Within r²SCAN, Mn2P in P4/nmm is found to have a permittivity at 633 nm (ε1) of 8.5 and a permittivity at 633 nm (ε2) of 24.

Within r²SCAN+rVV10, BaPtSb in P6_3/mmc, no. 194 is found to have a mean Bader basin volume (Ba) of 27.2 Å³, a mean Bader basin volume (Pt) of 30.3 Å³ and a mean Bader basin volume (Sb) of 30.5 Å³.

Within r²SCAN+rVV10, Ba3PdO in C2/c is found to have a resistivity times mean free path along worst axis of 121 ×10⁻¹⁶ Ω m².

Within r²SCAN+rVV10, BiCdInBr6 in P-31c, no. 163 is found to have a volume of 34.9 Å³ per atom.

Within r²SCAN, BiGeSbO6 in P-31c, no. 163 is found to have an electron mass (in the ab plane) of 0.37 m_e and an electron mass (along c) of 0.71 m_e.

Within HSE06, Mn3O2F6 in Pc, no. 7 is found to have a calculated least direct gap of 1.70 eV.

Within r²SCAN, Ba2AlPaO6 in Fm-3m, no. 225 is found to have a field gradient Vzz (Ba) of 0.00 ×10²¹ V/m², a field gradient Vzz (Al) of 0.00 ×10²¹ V/m², a field gradient Vzz (Pa) of 0.00 ×10²¹ V/m², a field gradient Vzz (O) of 1.12 ×10²¹ V/m², a field gradient's asymmetry (O) of 0.00 and a quadrupole coupling size (O) of 0.695 MHz.

Within r²SCAN, Sc2MoMn3 in C2/m is found to have an elastic constant (C46) of 9.4 GPa.

Within r²SCAN, Ba6In2O in Fm-3m is found to have a unscreened plasma energy of free electrons of 2.07 eV, a lowest plasmon of 7.13 eV, a plasmonic quality −ε1/ε2 at 633 nm of 0.13, a sunlight absorbed by an opaque piece of 54 %, a daylight through a 10 nm film of 45 % and a mean interband ε2 from 800 to 2500 nm of 20.

Within HSE06, La4BiAs2P in P2/m, no. 10 is found to have a calculated band gap with spin-orbit coupling of 0.00 eV.

Within r²SCAN, Ru3Ir7 in C2/m, no. 12 is found to have an absorption of a small sphere in water (400 to 700 nm) of 6.6 μm²/μm³ and an absorption of a small sphere in water (700 to 1350 nm) of 2.0 μm²/μm³.

Within r²SCAN, Pd7Bi2SbAs2 in I4/mmm, no. 139 is found to have a mean Bader basin volume (Pd) of 18.2 Å³, a mean Bader basin volume (Bi) of 26.6 Å³, a mean Bader basin volume (Sb) of 17.6 Å³ and a mean Bader basin volume (As) of 20.8 Å³.

Ce4B2N5 in C2/m, no. 12 was studied in r²SCAN, where its bulk modulus equals 139 GPa.

ordered HgSe0.75S0.25 in Pmn2_1, no. 31 was studied in r²SCAN+rVV10, where its field gradient Vzz (S) equals -0.33 ×10²¹ V/m², its field gradient's asymmetry (S) equals 0.50, its quadrupole coupling size (S) equals 0.554 MHz and its highest NQR line (S) equals 0.288 MHz.

Within r²SCAN, BaCoUS3 in Cmcm, no. 63 is found to have a field gradient Vzz (Ba) of -3.99 ×10²¹ V/m², a field gradient's asymmetry (Ba) of 0.18, a quadrupole coupling size (Ba) of 22.8 MHz, a highest NQR line (Ba) of 11.4 MHz, a field gradient Vzz (Co) of 5.53 ×10²¹ V/m² and a field gradient's asymmetry (Co) of 0.39.

Within r²SCAN, Ca2ZrTiSi2O10 in P-1 is found to have an electron mass (along a) of 2.1 m_e.

Within r²SCAN+U, Li3Al2CrO6 in C2/m, no. 12 is found to have a nearest neighbours (Al–O) of 1.91 Å, a nearest neighbours (Cr–O) of 1.98 Å and a nearest neighbours (Li–O) of 2.07 Å.

Within r²SCAN, the Mössbauer hyperfine parameters of 119Sn in Fe5Sn(PO4)6 in R3, no. 146 is found to have an isomer shift against CaSnO3 or SnO2 (Sn) of -0.24 mm/s, a quadrupole splitting (Sn) of -0.22 mm/s, a field gradient Vzz (Sn) of 2.58 ×10²¹ V/m² and a field gradient's asymmetry (Sn) of 0.17.

BaSrIr2Si2 in P4mm was studied in r²SCAN+rVV10, where its states at the Fermi level equals 0.48 per eV per atom.

Within r²SCAN, HoZn5 in P6_3/mmc, no. 194 is found to have a mean Bader charge (Ho) of 1.52 e and a mean Bader charge (Zn) of -0.30 e.

U2SbO2 in I4/mmm, no. 139 was studied in r²SCAN, where its site moments (U) equals 2.00 μB, its site moments (Sb) equals -0.10 μB and its site moments (O) equals -0.05 μB.

ScMg2Zn6 in P6/mmm, no. 191 was studied in r²SCAN, where its permittivity at 633 nm (ε1) equals -20 and its permittivity at 633 nm (ε2) equals 20.

Sr2ZnAl4Si3 in P-4m2, no. 115 was studied in r²SCAN, where its wavelength (dip in reflectance) equals 660 nm and its reflectance (dip in reflectance) equals 54 %.

Within r²SCAN+rVV10, Na2ScGaI6 in R3, no. 146 is found to have a nearest neighbours (Sc–I) of 2.88 Å, a nearest neighbours (Na–I) of 3.12 Å and a nearest neighbours (Ga–I) of 3.15 Å.